DFT results

Formula; Space group; Theory; Volume per atom [A^3/atom]
Pd2Te; P63/mmc; SevenNet-l3i5 (machine-learned potential); 20.0